Within r2SCAN, the (10-11) surface of Mg2PtZn3 (R-3m) (ending in half a plane of Mg over Zn and, on the other side, ending in half a plane of Mg over PtZn2) is found to have a mean specific surface energy of 1.25 J/m2 and a directionally averaged mean tensile surface stress f of 1.3 N/m.
Within r2SCAN, a neutral Y monovacancy in orthorhombic Y3Ru (Pnma) (site 8d at 0.17 0.07 0.67, Y-rich) is found to have an unrelaxed formation energy E_f of 2.82 eV.